Computed values

OH-terminated m-ZrO2(-111) (4.5 bridging OH nm⁻²), B atom (bonded to 3 F, and to O of the surface) of intact adsorbed BF3, coverage 0.75 per nm² by PBEsol ΔSCF on r²SCAN+rVV10 geometries (remark: not checked against measurements; a bond of the surface opens) -> shift in B 1s core ionisation energy relative to boron attached to 3 F in BF3 gas -3.78 eV